DFT results

## CaRhCoP2 (space group I-4m2)
optPBE-vdW results
density of states within about 0.2 eV of the Fermi level: 0.617 states/eV per atom
spin polarisation near the Fermi level: 13.81 %
largest spin moment on one atom: 0.451 μB